Calculated properties

Task: estimate the HSE06+D3(BJ) result for trigonal Hf1 Pt3 Se10 Sn1 (P3m1) (1.5 GPa).
Answer: average DOS within approximately ±0.4 eV of the Fermi level 0.089 states/eV per atom

Q: What does MS2 give for Co2ZnSi (Cmmm)?
A: The average DOS within approximately ±0.4 eV of the Fermi level is 0.474 states/eV per atom.

Task: estimate the GGA-PBEsol result for tetragonal ordered PdIn<sub>0.5</sub>Ga<sub>0.5</sub>Sn (P-4m2).
Answer: average DOS within approximately ±0.4 eV of the Fermi level 0.369 states/eV per atom, highest Γ-point phonon frequency of the simulation cell 190.7 cm⁻¹ and energy of mixing ΔE<sub>mix</sub> (reference states: PdInSn and PdGaSn, both in space group F-43m) 7.052 meV atom⁻¹

Task: estimate the GGA-PBEsol result for orthorhombic C1 N1 Nb3 O1 (Imm2).
Answer: average DOS within approximately ±0.4 eV of the Fermi level 0.192 states/eV per atom, G<sub>H</sub> 155.3 GPa, VRH-averaged elastic modulus E 393.6 GPa, highest Γ-point phonon frequency of the simulation cell 727.6 cm⁻¹, energy of mixing ΔE<sub>mix</sub> (reference states: Nb<sub>3</sub>CN<sub>2</sub> and Nb<sub>3</sub>CO<sub>2</sub>, both in space group Amm2) -46.23 meV atom⁻¹ and Poisson's ratio ν<sub>H</sub> in the Hill approximation 0.267

Q: What does TASK give for orthorhombic Hf1 In3 Nb2 Ti6 (Cmmm) (biaxially strained by -1.2% in the (001) plane)?
A: The average DOS within approximately ±0.4 eV of the Fermi level is 0.948 states/eV per atom.

Task: estimate the GGA-PBEsol result for tetragonal Ir2 Nb1 Pt1 (P4/mmm).
Answer: average DOS within approximately ±0.4 eV of the Fermi level 0.551 states/eV per atom, highest Γ-point phonon frequency of the simulation cell 199.5 cm⁻¹ and energy of mixing ΔE<sub>mix</sub> (reference states: NbIr<sub>3</sub> and NbPt<sub>3</sub>, both in space group Pm-3m) 2.821 meV atom⁻¹

Task: estimate the r2SCAN+SOC result for TaTi2N3 (P31m).
Answer: average DOS within approximately ±0.4 eV of the Fermi level 0.650 states/eV per atom

Q: What does HSE give for orthorhombic Ag1 In1 Sn1 (Ima2)?
A: The average DOS within approximately ±0.4 eV of the Fermi level is 0.352 states/eV per atom and the energy of mixing ΔE<sub>mix</sub> (reference states: AgIn<sub>2</sub> and AgSn<sub>2</sub>, both in space group I4/mcm) is -16.23 meV atom⁻¹.

Q: What does WC give for monoclinic Ag1 Ba1 Cu1 S4 V1 (C2)?
A: The average DOS within approximately ±0.4 eV of the Fermi level is 0.314 states/eV per atom, the electron spin polarization in an energy window around E<sub>F</sub> is 94.05 % and the maximum atom-resolved spin moment is 1.095 μB.

Task: estimate the r²SCAN result for cubic ordered CoSn<sub>1.5</sub>Ge<sub>0.5</sub> (Pn-3m).
Answer: average DOS within approximately ±0.4 eV of the Fermi level 0.598 states/eV per atom, highest Γ-point phonon frequency of the simulation cell 227.8 cm⁻¹ and energy of mixing ΔE<sub>mix</sub> (reference states: CoSn<sub>2</sub> and CoGe<sub>2</sub>, both in space group Fm-3m) 48.44 meV atom⁻¹

Task: estimate the HSE result for tetragonal ZrH<sub>2</sub>.
Answer: average DOS within approximately ±0.4 eV of the Fermi level 0.176 states/eV per atom

Q: What does HSE03 give for alpha-Ti<sub>3</sub>C<sub>2</sub>Si?
A: The average DOS within approximately ±0.4 eV of the Fermi level is 0.266 states/eV per atom.

Q: What does r²SCAN give for rhombohedral Cr1 Cu3 Se1 Te3 (R3m)?
A: The average DOS within approximately ±0.4 eV of the Fermi level is 0.477 states/eV per atom, the electron spin polarization in an energy window around E<sub>F</sub> is 30.43 %, the highest Γ-point phonon frequency of the simulation cell is 298.4 cm⁻¹, the maximum atom-resolved spin moment is 2.302 μB and the energy of mixing ΔE<sub>mix</sub> (reference states: CrCu<sub>3</sub>Se<sub>4</sub> and CrCu<sub>3</sub>Te<sub>4</sub>, both in space group P-43m) is 2.001 meV atom⁻¹.

Task: estimate the r²SCAN result for orthorhombic Mo1 Pt4 V1 (Pmmm).
Answer: average DOS within approximately ±0.4 eV of the Fermi level 0.629 states/eV per atom

Q: What does GGA-PBEsol give for SrMg2In3Pd2 (Cm)?
A: The average DOS within approximately ±0.4 eV of the Fermi level is 0.435 states/eV per atom, the G<sub>H</sub> is 21.53 GPa, the VRH-averaged elastic modulus E is 57.66 GPa, the highest Γ-point phonon frequency of the simulation cell is 328.8 cm⁻¹, the energy of mixing ΔE<sub>mix</sub> (reference states: SrMg<sub>5</sub>Pd<sub>2</sub> and SrIn<sub>5</sub>Pd<sub>2</sub>, both in space group Immm) is -65.35 meV atom⁻¹ and the Poisson's ratio ν<sub>H</sub> in the Hill approximation is 0.339.

Task: estimate the SOGGA result for CaZnVO4 (Imma).
Answer: average DOS within approximately ±0.4 eV of the Fermi level 0.333 states/eV per atom, electron spin polarization in an energy window around E<sub>F</sub> 75.26 % and maximum atom-resolved spin moment 0.882 μB